K2PtCl6-type TiRb2Cl6 (111), slab thickness = 17.1 Å by PBEsol → ionization energy 6.63 eV
Bi2O2Te (101) (I4/mmm), slab thickness = 7.7 Å by PBE → ionization energy 4.19 eV